Task: estimate the r2SCAN result for CsRb2GaF6 in P-1.
Answer: V/N 19.4 Å3/atom

Q: What does PBEsol give for Mo3Au2 in I4/mmm (remark: without LO-TO splitting)?
A: The highest Γ-point phonon frequency is 260 1/cm.

Task: estimate the r2SCAN result for GaAl5P5As in Cm (-1% equibiaxial strain in (001)).
Answer: calculated band gap Eg 1.69 eV

Q: What does r2SCAN give for Ta4CoSi in I422 (+1.6% strain along [110], no Poisson relaxation)?
A: The density of electronic states g(E) within roughly 0.2 eV on either side of the Fermi level is 0.871 states/eV per atom, the total energy per atom referenced to zero strain is 4.915 meV per atom and the uniaxial stress (tension positive) is 6.069 GPa.

Task: estimate the r2SCAN result for In2Ga3AlP6 in P-4m2.
Answer: formation energy -0.49 eV/atom

Task: estimate the GLLB-SC result for BaSiS3 in C2/m (constrained to the BaSiSe3 lattice).
Answer: calculated band gap Eg 5.33 eV

Task: estimate the PBEsol result for MgCdGe2P4 in I-4.
Answer: isotropic aggregate VP 5.501 km/s, polycrystalline transverse sound velocity 2.957 km/s and Debye temperature ΘD from the average sound velocity 350.6 K

Q: What does r2SCAN give for Cu2CdCl4 in P-42m?
A: The lowest zone-center optical phonon frequency (negative if imaginary) is 37.44 1/cm.

Task: estimate the TPSSh result for Al2PAs in C2/m.
Answer: calculated minimum direct band gap 1.109 eV

Task: estimate the PBEsol result for Ta3NbNi2 in Fmm2.
Answer: density of electronic states g(E) within roughly 0.4 eV on either side of the Fermi level 0.947 states/eV per atom, isotropic shear modulus μ (Hill approximation) 83.35 GPa, E_Hill 222.8 GPa, frequency of the highest optical mode at Γ in the computed cell 339.7 1/cm, Ta2Ni–Nb2Ni mixing energy (I4/mcm endmembers as reference) 0.570 meV per atom and Voigt-Reuss-Hill Poisson ratio ν_VRH 0.337

Task: estimate the r2SCAN result for CsKLiBi in R3m.
Answer: formation energy -0.49 eV/atom

Q: What does r2SCAN0 give for Ca3Ga2P4 in C2/c?
A: The calculated band gap Eg is 2.56 eV.

Q: What does SCAN give for RhY in Pm-3m (constrained to the RhIn lattice) (remark: doubtful)?
A: The density of electronic states g(E) within roughly 0.2 eV on either side of the Fermi level is 0.293 states/eV per atom and the average Fermi velocity is 4.561 10⁵ m/s.

Task: estimate the PET-OMat-S (machine-learned potential) result for Al4NPSbAs in I-4 (remark: without LO-TO splitting).
Answer: highest Γ-point phonon frequency 571 1/cm

Q: What does MACE-MPA-0 (machine-learned potential) give for Nb5Fe in P4/mmm (+1.6% biaxial strain in the (001) plane, other dimensions held)?
A: The total energy per atom referenced to zero strain is 10.58 meV per atom and the average in-plane normal stress (+ tensile, − compressive) is 5.962 GPa.

Q: What does mBEEF give for GeSi3 in P3m1 (-2.4% equibiaxial strain in (0001))?
A: The total energy per atom referenced to zero strain is 20.08 meV per atom and the average in-plane normal stress (+ tensile, − compressive) is -6.640 GPa.